Ir(111)-(2×2) with 0.25 ML of O in fcc sites, surface Ir atom (bonded to 9 Ir, and to O of the adsorbate; 1.2 Å below the adsorbate-free surface's top heavy atom) beside intact adsorbed EtCOOH, 0.98 nm⁻² coverage by r²SCAN on r²SCAN+rVV10 geometries (remark: at best metastable, as a reacted form is lower) => Bader charge on Ir in the ground state 0.17 e, final-state partial charge on Ir from Bader analysis, including the charge of the core hole 0.00 e